At the vdW-DF-cx level, WReTe4 in P-6m2 shows a V/N of 24.9 A^3/atom. At the MACE-MPA-0 (machine-learned potential) level, Sn2Ge3Te5 in C2/m, No. 12 (biaxially strained by +0.5% in the (001) plane) shows a strain energy of 0.352 meV/atom and a mean in-plane stress σ∥ (positive = tensile) of 0.386 GPa.